Calculated properties

| Compound | System | Method | Remark | C_Q(¹⁷O) [MHz] |
|---|---|---|---|---|
| a-InGaZnO₄ obtained at a quenching rate of 3 K ps⁻¹ | O atom (bonded to 1 In and 2 Ga; 3.20 Å from the defect) at an O vacancy (charge 0; the missing O was bonded to 2 Ga and 2 Zn; nearest metals Ga at 1.5 Å, Zn at 1.8 Å, Zn at 1.9 Å, Ga at 2.4 Å and Zn at 3.5 Å) | LAK on r2SCAN geometries | such values missed their lab check; a learned potential made the glass | 4.61 |